DFT results

Compound & Space group & Method & Remark & E$_f$ [eV per atom] & expt. \\
\hline
ordered W$_{0.6}$Mo$_{0.4}$Si$_2$ & Fmmm, no. 69 & AM05 & doubtful: it includes the strain energy of another functional's geometry & -0.56 & - \\
PtNiGeSi & P2$_1$/m, no. 11 & r²SCAN & - & -0.49 & - \\
scheelite-type PbWO4 & I41/a & WC & doubtful: it includes the strain energy of another functional's geometry & -1.91 & formation enthalpy -268.1 kcal/mol, or -1.938 eV/atom (stolzite) \\
CoNiGeSi & Pmc2$_1$, no. 26 & GGA-PBEsol & - & -0.47 & - \\